We ran r2SCAN+rVV10 on a (001)-oriented anatase TiO2/HfO2 superlattice (2 and 1 cation planes in turn, stress-free, space group C2/c) (remark: not checked against measurements) and found that its Hf-site ECoN is 5.8, its greatest distance of any Hf atom from its ideal site is 0.01 Å and its greatest distance of any O atom from its ideal site is 0.15 Å.